First-principles data

[r²SCAN] LiGeF5 in C2/c: electron mass (at 2° from c) = 0.70 m_e, electron mass (across that direction) = 0.93 m_e